Computed values

monoclinic CoPTe in P2₁/c, monoclinic, (010)-oriented surface, 5.8 Å thin film by DFT (LDA) → electron affinity 4.9 eV